First-principles data

NbVO<sub>4</sub> (Cmcm, No. 63)
functional: SevenNet-0 (machine-learned potential)
remark: doubtful: the cell and its end members may not have kept one structure
energy of mixing from VO2 and NbO2 in the Cmcm structure: -191.0 meV/atom

Nb<sub>3</sub>VO<sub>8</sub> (C2/m, No. 12)
functional: DFT (PBEsol)
remark: doubtful: two programs disagree under PBEsol
energy of mixing from VO2 and NbO2 in the Cmcm structure: -34.25 meV/atom